Computed values

α-Ta2C, Zn(Ta) defect, 1 of 18 replaced
functional: OFR2
electronic DOS in a window of about ±0.4 eV centered on the Fermi energy: 0.320 states/eV per atom

Pt6AuSn (space group #123), Ga(Au) defect, 1 of 4 replaced
functional: r2SCAN+SOC
electronic DOS in a window of about ±0.4 eV centered on the Fermi energy: 0.782 states/eV per atom